Calculated properties

Task: estimate the PBEsol result for rhombohedral Mg3CdZn3O7 (R3m).
Answer: formation energy -1.9 eV/atom

Task: estimate the PET-OMat-S (machine-learned potential) result for trigonal InBP2 (P3m1).
Answer: formation energy 0.1 eV/atom